{"formula": "BaCaBi", "sg": "I4/mmm, #139", "xc": "r²SCAN+rVV10", "colour parameter L*": 67, "CIE 1976 a* coordinate": 0.00, "CIELAB b*": -6, "metric chroma C*ab": 6}